First-principles data

At the scalar-relativistic Hartree-Fock level, a pair of neutral O and Bi atoms in vacuum (lowest electronic state found, relative to the separated-atom limit) (remark: not checked against measurements) shows an interaction energy (0.2 Å apart) of 10450.6 eV, an interaction energy (0.25 Å apart) of 6509.1 eV, an interaction energy (0.3 Å apart) of 4214.7 eV, an interaction energy (0.35 Å apart) of 2852.9 eV, an interaction energy (0.4 Å apart) of 2008.7 eV and an interaction energy (0.45 Å apart) of 1453.9 eV.
According to LAK on r²SCAN geometries, an O atom (neighbours Ga at 1.85 Å (which has 4 O), Ga at 1.89 Å (4 O), Ga at 1.96 Å (5 O); 3.46 Å from the defect) at an O vacancy holding one H (charge 0; as H on metal; the missing O was bonded to 3 Ga; nearest metals Ga at 1.6 Å, Ga at 2.0 Å, Ga at 2.1 Å, Ga at 3.3 Å and Ga at 3.4 Å) in amorphous Ga2O3 (remark: a learned potential made the glass; this form is never the stable one in HSE06) has a net s spin on the atom (in its PAW sphere) of 0.006 electrons and a net p spin on the atom (in its PAW sphere) of 0.037 electrons.
According to r²SCAN+rVV10//rev-vdW-DF2, the MoO₂I₂* + Al* → MoO₂I* + AlI* step on the (321) surface of Mo (remark: this method puts whole depositions too far uphill) has a reaction energy (each species adsorbed separately) of 0.17 eV.
At the HISS level, N occupying the oxygen site in a-In₂O₃ (O site, first coordination shell in the undefected structure: 3 In at 2.09, 2.14, 2.17 Å) (remark: a learned potential made the glass; not checked against measurements, and a related check on crystals missed; a single hole may be bound too weakly; one site in one model) shows a transition level below conduction band (+1/0) of 0.38 eV, a transition level below conduction band (0/-1) of 0.10 eV, a transition level above valence band (+1/0) of 2.50 eV and a transition level above valence band (0/-1) of 2.79 eV.
At the PBE0-D3(BJ)//ωB97X-D3(BJ) level, the gas-phase abstraction Co(acac)2 + H → Co(CH3C(O)CHC(CH2)O)(acac) + H2 (acac: acetylacetonate) (remark: the same calculation in ωB97M-V missed its lab check on transition metals' reaction enthalpies) shows a reaction enthalpy at 298 K of -37.8 kJ/mol.
According to HSE06-D3(BJ)//r²SCAN+rVV10, the reaction O-H* + Ti(NMe2)4 → O-Ti(NMe2)3* + HNMe2 (first ligand exchange) on amorphous Ta₂O₅ with a surface OH concentration of 4.7 per nm² (slab model with a 1.27 nm² lateral cell) (remark: not checked against measurements; one patch of a glass that a learned potential made) has an adsorption energy before reaction (negative if bound) of -1.51 eV, a reaction energy (from the separated reactants to the separated products) of -1.91 eV, a reaction energy (from the separated reactants to the separated products, at the best site found) of -1.93 eV, a reaction energy (from the separated reactants to the adsorbed products, before desorption) of -2.26 eV and a desorption energy of the gaseous product of 0.35 eV.
At the detailed balance with unit sticking on rev-vdW-DF2 level, AlH2I adsorbed on Cu(111) (remark: this method missed its lab check on binding energies) shows a log10 of the desorption rate constant in s⁻¹ (200 °C) of -3.6, a log10 of the desorption rate constant in s⁻¹ (300 °C) of -0.1 and a log10 of the desorption rate constant in s⁻¹ (400 °C) of 2.3.
At the HSE06 ΔSCF on r²SCAN+rVV10 geometries level, a Hf atom (in C9H24HfN3; bonded to 3 N, and to Ge of the surface) of the adsorbed product of the step Ge-H* + Hf(NEtMe)4 → Ge-Hf(NEtMe)3* + HNEtMe on hydrogen-passivated Ge(100)-2×1 surface with a single H on every dimer atom (adsorption density 0.78 nm⁻²) (remark: not checked against measurements; the product may have lower forms; less sure for a transition metal in a compound) shows a core-level Hf 4f7/2 binding-energy shift (relative to Hf bonded to 4 N in gaseous Hf(NEtMe)4) of -0.22 eV.
According to optB88-vdW//r²SCAN+rVV10, the reaction ethanedithiol → C2H5S2* + H* (by S-H scission, opening one of the surface's Si-N bonds; ethanedithiol = 1,2-ethanedithiol) on a-Si₃N₄ with an areal density of 4.3 per nm² for NH₂ and 4.3 per nm² for NH (1.16 nm² of surface per supercell) (remark: r2SCAN+rVV10 missed its lab check on barriers; a lower path may exist; its edge-sharing tetrahedra may be unusually reactive; one patch of a glass that a learned potential made; the slab has a lower form) has an activation barrier (from the adsorbed state) of 0.60 eV and a transition-state energy (relative to the separated reactants) of -0.29 eV.
At the harmonic transition-state theory on r²SCAN+rVV10//rev-vdW-DF2 level, the reaction SiCl2OCH(CH2N(CH3)2)(CH3)* → SiClOCH(CH2N(CH3)2)(CH3)* + Cl* on Ni/Si-terminated NiSi(010) (axes b < a < c) (remark: the same calculation in rev-vdW-DF2 missed its lab check on barriers; the surface itself rearranges) shows a log10 of the forward rate constant in s⁻¹ (200 °C) of 6.1, a log10 of the forward rate constant in s⁻¹ (300 °C) of 7.3, a log10 of the forward rate constant in s⁻¹ (400 °C) of 8.2 and a log10 of the backward rate constant in s⁻¹ (300 °C, per site at unit coverages) of 4.2.
According to scalar-relativistic ωB97M-V, a pair of neutral Mn and Zn atoms in vacuum (most stable electronic state found within the spin-unrestricted approach) (remark: unlike r2SCAN's) has a net number of unpaired spins (0.6 Å apart) of 1, a net number of unpaired spins (0.7 Å apart) of 1 and a net number of unpaired spins (1.5 Å apart) of 5.
According to r²SCAN+rVV10, a free-standing (011) film of 8 cation layers cut from polar orthorhombic (Pca21) HfO2 (polar axis c, with 5 H2O taken up on each face per 37 Å² cell) (remark: not checked against measurements) has a change from the bulk in the spacing between cation layers 1 and 2 (counted from the polarization's positive face) of -8.8 %, a change from the bulk in the spacing between cation layers 2 and 3 (counted from the polarization's positive face) of 3.9 %, a change from the bulk in the spacing between cation layers 3 and 4 (counted from the polarization's positive face) of 0.1 %, a change from the bulk in the spacing between cation layers 4 and 5 (counted from the polarization's positive face) of 1.4 %, a change from the bulk in the spacing between cation layers 5 and 6 (counted from the polarization's positive face) of 0.6 % and a change from the bulk in the spacing between cation layers 6 and 7 (counted from the polarization's positive face) of -0.8 %.